Sc₃SiTe₂ in P3̄m1, no. 164 / r2SCAN+rVV10 / net magnetic moment μ: 0.00 μB/atom
Cu₂BeSnTe₄ in I4̄2m, no. 121 / r2SCAN+rVV10 / net magnetic moment μ: 0.00 μB/atom
Au2Al2Sn in P-3m1 / r2SCAN meta-GGA / net magnetic moment μ: 0.00 μB/atom
Te₅O₄F₂₂ in I4₁/a, no. 88 / r2SCAN+rVV10 / net magnetic moment μ: 0.00 μB/atom
TaNiB in Cmcm / r2SCAN meta-GGA / net magnetic moment μ: 0.00 μB/atom
Ca₂Mo₃O₈ in P1̄, no. 2 / r2SCAN+U+rVV10 / net magnetic moment μ: 0.15 μB/atom
La₄Bi₂Te in I4/mmm, no. 139 / r2SCAN meta-GGA (remark: the magnetic order is undecided) / net magnetic moment μ: 0.04 μB/atom
TiTa₂N in P4/nmm, no. 129 / r2SCAN meta-GGA / net magnetic moment μ: 0.00 μB/atom